Simulation summary

DFT-r2SCAN gives Cd₄Al₆O₁₂Te in I-43m a formation enthalpy of -2.55 eV atom⁻¹. DFT-r2SCAN predicts that Rb₃YF₆ in P2₁/c has a net magnetization of 0.00 Bohr magnetons per atom. RPBE gives the Rh(111) surface at a temperature of 85 °C and a pressure of 100 Pa a lowest second-layer exchange energy of 0.00 eV, an O + H activation energy Ea of 1.20 eV and an activation energy for OH + H of 0.82 eV. Our DFT code (r²SCAN, Freysoldt) predicts that Sn–vacancy complex in HfO₂ with the vacancy on an adjacent fourfold site at Δμ(O) = −1 eV has a first-electron thermal trap depth below the CBM of 2.25 eV, an optical detrapping energy of the first captured electron of 3.83 eV and an effective correlation energy U of -0.518 eV. DFT-r2SCAN gives PbSi₂O₅ in Pmn2₁ a volume per atom of 14.6 Å^3/atom. DFT-PBE predicts that the (001) surface of L10 MnNi in P4/mmm has a surface energy γ of 2.45 J/m2. HSE (25% exact exchange in Si, 33% in Ge) defect energies with mass action predicts that Ge–45% Si alloy with aluminum doping of 10^17.8 cm⁻³, grown at 600 °C under a hydrogen partial pressure of 10^−1 bar and post-annealed at 300 °C has a log10 of the hole concentration in cm⁻³ of 17.72 and a chemical-potential supersaturation of -0.542 eV. DFT-PBE gives the Si–O–Si dimer capped by HO– on the left and –CN on the right under +0.5% applied strain an energy cost of strain and steric crowding of 0.03 eV per dimer and an ionisation potential of 6.56 eV. DFT-r2SCAN gives TbNi4In in F-43m a density of 9.91 g/cc, a decomposition energy ΔEd (compound minus competing phases) of -24 meV atom⁻¹ and a D(EF) of 0.68 per eV per atom. r²SCAN+U+rVV10 fit to orders, Monte Carlo gives CrOCl in Pmmn (transition: Curie) a Curie temperature from energy mapping of 55 K. PET-MAD, by classical dynamics gives CsPb₅F₁₁ in Cm (element: F, temperature: 800, vacancies: 0) a log10 D*(F) at 800 K (value or upper limit, perfect crystal, universal-potential MD) of -4.70 cm²/s, a log₁₀ σ_ion of F (value or upper limit, 800 K, perfect crystal, uMLIP-MD) of 0.35 S/cm and an Arrhenius activation energy of F diffusivity in the defect-free lattice from MD with a universal interatomic potential of 0.25 eV. r²SCAN+rVV10 predicts that the NiTi₂S₄ (001) surface in C2/m has a surface energy γ of 0.75 J/m2. DFT-PBE gives Co₃As in Pm-3m (spin-restricted) a volume per atom of 11.1 Å^3/atom. VASP (PBEsol with hybrid band edges) predicts that a crystal of GeO₂ with aluminum doping of 10^15.6 per cm³, thermally annealed at 700 °C following 1300 °C growth at anion share 1 under hydrogen at 10^−2.5 bar (remark: hydrogen from H2 or its compound with the anion, whichever gives it the lower chemical potential) has an acceptor level above the valence band maximum of 0.313 eV. Our DFT code (r²SCAN) gives the 4H polytype of SiC containing 10^18.85 Al dopant atoms/cm³ after growth at 1900 °C in a 10^−1 bar hydrogen ambient with anion share 1 (remark: hydrogen from H2 or its compound with the anion, whichever gives it the lower chemical potential) a log10 of the hole concentration in cm⁻³ of 18.12, an acceptor level above the valence band maximum of 0.160 eV, a log10 of the compensating charge density in e/cm³ of 13.02 and a chemical-potential supersaturation of -1.25 eV. DFT-PBE gives the CsCl-type iron monosilicide (110) surface (spin-restricted) a surface energy γ of 1.65 J/m2. DFT-r2SCAN predicts that Ba₂SrPd₂ in R-3 has a density of 5.57 g/cc, a cohesive energy Ec of 3.33 eV atom⁻¹ and a D(EF) of 0.48 per eV per atom. VASP (PBEsol) predicts that WS2, doped with 10^18.4 cm⁻³ P, grown at 650 °C with anion share 0.3 has a log10 of the hole concentration in cm⁻³ of 17.86 and a chemical-potential supersaturation of 0.0994 eV. r²SCAN+rVV10 gives LaIrSb in Pnma a density of 10.87 g/cc, a decomposition energy ΔEd (compound minus competing phases) of 34 meV atom⁻¹, a cohesive energy Ec of 5.86 eV atom⁻¹ and a D(EF) of 0.56 per eV per atom. DFT-r2SCAN predicts that the (20-21) surface of La3CuSiS7 in P63 has a surface energy γ of 0.77 J/m2. HSE (33% exact exchange) defect energies in mass action predicts that CdTe containing 10^20.5 Li atoms/cm³, grown at 1000 °C and anion richness 1 (0 = anion-poor, 1 = anion-rich) has a log10 of the hole concentration in cm⁻³ of 19.24, a common logarithm of the solubility per cubic centimeter of 21.22 and a chemical-potential supersaturation of -0.118 eV. DFT-HSE06 predicts that CuSbI in P-3m1 has a calculated minimum direct energy gap of 1.93 eV. HSE06 with charge correction, and PBE+U band edges corrected to HSE06 predicts that the cadmium defect in Al₁₅Ga₁₅In₆N₃₆ has a photoluminescence (PL) transition energy of 2.21 eV. r²SCAN+U, scaled to measurement gives Pb₂CdCl₂F₄ in I4/mmm a photoluminescence (PL) emission energy of divalent manganese from r2SCAN with a Hubbard U correction of 2.30 eV.